First-principles data

With DFT (LDA), we obtain for YNbSi (yttrium niobium silicide) in P4/nmm a density of states within about 0.2 eV of the Fermi level of 1.050 states/eV per atom.

Calculations on a (010)-oriented surface of CrPdAs (chromium palladium arsenide) in Pnma (7.5 Å thin film) with DFT (PBEsol) yield a density of states within about 0.2 eV of the Fermi level of 0.465 states/eV per atom, a spin polarisation near the Fermi level of 54.49 % and a largest spin moment on one atom of 3.167 μB.

Calculations on a slab model of the (111) surface of Yb-Pb compound YbPb$_3$ (thickness ~8 Å, Pd replacing the outermost Pb atoms) with DFT (LDA) (remark: doubtful) yield a density of states within about 0.2 eV of the Fermi level of 0.480 states/eV per atom.

Calculations on the (11-20) surface of CuO2Br in R-3m (4.7 Å film) with DFT (LDA) yield a density of states within about 0.2 eV of the Fermi level of 0.774 states/eV per atom and a largest spin moment on one atom of 0.000 μB.

With DFT (PBEsol), we obtain for a (101)-oriented surface of Ta-Ru-Al compound Ta$_2$Ru$_3$Al in P4/mmm (11.8 Å thin film) a density of states within about 0.2 eV of the Fermi level of 0.622 states/eV per atom.

With DFT (r2SCAN), we obtain for a 2D form of Bi2Te3-type In$_2$Te$_3$ (3-layer-thick film) (remark: doubtful) a density of states within about 0.2 eV of the Fermi level of 0.272 states/eV per atom.

With hybrid DFT (HSE06), we obtain for a (10-10)-oriented surface of Sc-Ru-Zn-Ga compound Sc$_4$RuZnGa$_2$ in R-3m (5.3 Å thin film) a density of states within about 0.2 eV of the Fermi level of 0.479 states/eV per atom.

With DFT (PBEsol), we obtain for La3Ag2Ga4 in C2/m a density of states within about 0.2 eV of the Fermi level of 0.630 states/eV per atom.

With DFT (PBEsol), we obtain for a (001)-oriented surface of YZr$_4$N$_4$ (yttrium zirconium nitride) in I4/m (4.5 Å thin film) a density of states within about 0.2 eV of the Fermi level of 0.395 states/eV per atom.

Calculations on a (001)-oriented surface of TiTaB$_3$ (titanium tantalum boride) in Cmcm (10.7 Å thin film) with HSE03 yield a density of states within about 0.2 eV of the Fermi level of 0.260 states/eV per atom.

Calculations on a (11-20)-oriented surface of W-Co compound WCo in R-3m (8.0 Å thin film) with DFT (PBEsol) yield a density of states within about 0.2 eV of the Fermi level of 1.204 states/eV per atom, a spin polarisation near the Fermi level of -10.48 % and a largest spin moment on one atom of 0.710 μB.

Calculations on the Ti-Ta-Cu compound Ti$_2$TaCu$_6$ in P6/mmm with DFT (PBEsol) yield a density of states within about 0.2 eV of the Fermi level of 0.494 states/eV per atom, a shear modulus (Hill average) of 77.64 GPa, a Young's modulus (Hill average) of 201.9 GPa, an elastic constant C11 of 309.7 GPa, an elastic constant C12 of 120.3 GPa and an elastic constant C13 of 89.07 GPa.

With HISS, we obtain for a (110)-oriented surface of Y-Pd-Ga compound Y$_2$PdGa in P4/mmm (12.4 Å thin film) (remark: doubtful) a density of states within about 0.2 eV of the Fermi level of 0.466 states/eV per atom.

Calculations on a (100)-oriented surface of Ca-Pt-Pd-Ga compound CaPtPdGa$_2$ in P4/nmm (6.1 Å thin film) with DFT (LDA) (remark: doubtful) yield a density of states within about 0.2 eV of the Fermi level of 0.395 states/eV per atom.

Calculations on the Co-Pd-Ni compound Co$_3$PdNi$_2$ in P-6m2 with DFT (r2SCAN) yield a density of states within about 0.2 eV of the Fermi level of 0.946 states/eV per atom, a spin polarisation near the Fermi level of -70.86 % and a largest spin moment on one atom of 2.045 μB.

With HSEsol, we obtain for a slab model of the (001) surface of ZrMnGe (zirconium manganese germanide) (thickness: approx. 14 Å, indexing: ordered cell) a density of states within about 0.2 eV of the Fermi level of 0.394 states/eV per atom, a spin polarisation near the Fermi level of -24.75 % and a largest spin moment on one atom of 3.373 μB.